With PBE0-D3(BJ)//ωB97X-D3(BJ), we obtain for the gas-phase protolysis BBr3 + PH3 → BBr2PH2 + HBr a ΔH of reaction at 298 K of 40.5 kJ mol⁻¹.
With r2SCAN-D4//ωB97X-D3(BJ), we obtain for the ligand-exchange pathway from WBr5 + SiH2Cl2 to WBr4Cl + SiH2BrCl in the gas phase (remark: not checked against measurements; strong spin-orbit coupling is left out) a ΔH of reaction at 298 K of 4.4 kJ mol⁻¹.
With ωB97M-V//ωB97X-D3(BJ), we obtain for the reaction of SiBr4 with (CH3)3CNH2 to form SiBr3NHC(CH3)3 and HBr in the gas phase a ΔH of reaction at 298 K of 0.8 kJ mol⁻¹, a ΔGr at 1 bar and 100 °C of 6.1 kJ mol⁻¹, a ΔGr at 1 bar and 200 °C of 8.0 kJ mol⁻¹, a ΔGr at 1 bar and 300 °C of 9.8 kJ mol⁻¹ and a ΔGr at 1 bar and 400 °C of 11.6 kJ mol⁻¹.
With r2SCAN-D4//ωB97X-D3(BJ), we obtain for the reaction of Al(CH3)2Cl with HBr to form Al(CH3)2Br and HCl in the gas phase a ΔH of reaction at 298 K of 1.9 kJ mol⁻¹.